With DFT-LDA, we obtain for the Y-Pd-Hg-Cd compound YPd4HgCd (Cmmm, No. 65) an average volume per atom of 16.6 Å³ per atom.
Calculations on strontium indium oxide (Sr3In2O6) (R-3c, No. 167) with r2SCAN meta-GGA yield an average volume per atom of 14.8 Å³ per atom.
Calculations on AgPb3SiSe4Br3 (P63, No. 173) with HSE06 hybrid DFT yield an average volume per atom of 30.6 Å³ per atom.
With r2SCAN meta-GGA, we obtain for scandium tungsten oxide (Sc2WO6) (P212121, No. 19) an average volume per atom of 11.7 Å³ per atom.